Q: What does PET-MAD-S 1.6 (machine-learned potential) give for Al3B4N6As (R3m, rhombohedral)?
A: The Voigt–Reuss–Hill shear modulus is 93.82 GPa, the aggregate Young's modulus Y (VRH) is 247.2 GPa, the C11 is 346.7 GPa, the C12 is 200.4 GPa, the C13 is 90.71 GPa and the C33 is 584.6 GPa.

Task: estimate the DFT-PBEsol result for WRu2Ga (P4/mmm, tetragonal).
Answer: Debye temperature from elastic constants 403.0 K

Q: What does OFR2 give for DyAgCu4 (F-43m, cubic) (+2% biaxial strain in the (111) plane)?
A: The net magnetization is 0.80 μB/atom.
Experiment gives unstrained DyAgCu4 (AuBe5 type, F-43m) a saturation moment per atom of 1.47 μB (polycrystal, 4.2 K, extrapolated to infinite field, Faraday magnetization).

Q: What does LAK give for Pd4AuIn (C2/m, monoclinic) (remark: doubtful: it includes the strain energy of another functional's geometry)?
A: The E_form is -0.30 eV atom⁻¹.

Task: estimate the DFT (LDA) result for Pu2Pt2In (P4/mbm, tetragonal) (remark: not the ground state).
Answer: V/N 20.9 Å³ per atom

Q: What does DFT (r2SCAN) give for Pt6ZnSb (P4/mmm) (+2.4% biaxial strain in the (001) plane, other dimensions held)?
A: The DOS near EF (about ±0.2 eV) is 0.566 states/eV per atom, the strain energy is 25.55 meV/atom and the average of the two in-plane principal stresses (tension taken as positive) is 10.12 GPa.

Task: estimate the rVV10 result for TaMo3S7Se (Cm, monoclinic).
Answer: V/N 19.2 Å³ per atom

Q: What does rev-vdW-DF2 give for BaRh2Sb2 (I4/mmm, tetragonal) (on the lattice of BaRh2As2)?
A: The DOS near EF (about ±0.2 eV) is 0.490 states/eV per atom.

Q: What does DFT (r2SCAN) give for Ti2V2Si4As3P (I4mm, tetragonal)?
A: The E_form is -0.56 eV atom⁻¹.

Q: What does SCAN give for Pb2Cd2S3Se (Pmm2, orthorhombic) (remark: doubtful)?
A: The CBM effective mass is 0.48 m0.

Q: What does RPA@r2SCAN give for Ir5Co (Cmmm, orthorhombic) (remark: doubtful: it includes the strain energy of another functional's geometry)?
A: The E_form is 0.04 eV atom⁻¹.

Task: estimate the hybrid DFT (HSE06) result for CaNiO2 (Pmmn, orthorhombic) (at 2 GPa).
Answer: theoretical Eg 3.55 eV